{"formula": "In5GaAs3Sb3", "sg": "P3m1", "xc": "HSE06", "calculated gap between the highest occupied and lowest unoccupied levels [eV]": 0.081}
{"formula": "Hf2Ti4In2C", "sg": "I4/mmm", "case": "(101) surface plane, 14.7 Å slab", "xc": "r²SCAN", "work function [eV]": 4.34}
{"formula": "Ta5Tl3", "sg": "Cmmm", "xc": "PET-OMat-S (machine-learned potential)", "volume per atom [Å^3/atom]": 19.8}
{"formula": "NiSiO3", "sg": "C2/c", "case": "neutral vacancy on the O sublattice (V_O) (site 3 of 3), 40 atoms/cell", "xc": "r²SCAN", "total spin moment per cell [μB]": 16, "highest spin magnetic moment among all atomic sites [μB]": 1.715}
{"formula": "Mg5Rh6Bi", "sg": "C2/m", "case": "neutral Mg-on-Rh antisite (8-fold site), 36-atom cell", "xc": "HSE06", "D(E) averaged from about 0.4 eV below to about 0.4 eV above E_F [states/eV per atom]": 0.212}
{"formula": "Ti3Mo2Pt", "sg": "P4/mmm", "xc": "BEEF-vdW", "D(E) averaged from about 0.2 eV below to about 0.2 eV above E_F [states/eV per atom]": 0.979}
{"formula": "Cr4BiSe8", "sg": "R-3m", "case": "Al substituting for Cr (site 1 of 2), 1 in 8", "xc": "PET-OMat-S (machine-learned potential)", "substitution energy E_sub [eV]": -0.77}
{"formula": "Pt2TeSCl4", "sg": "P1", "xc": "DD-RSH-CAM", "calculated E_gap [eV]": 2.65}